DFT results

* clean (100) surface of TiN, reaction [C6H5N]H* + HfCl4 → [C6H5N]HfCl3* + HCl at a full inhibitor layer of aniline (bound by aniline → C6H6N* + ½ H2; 4.5 per nm²), less one molecule per cell,, lateral cell area: 1.78 nm²: optB88-vdW//r2SCAN+rVV10 (remark: not checked against measurements; from a constrained structure, not a true saddle; the products lie above the transition state) energy of the transition state with respect to the separated reactants 0.53 eV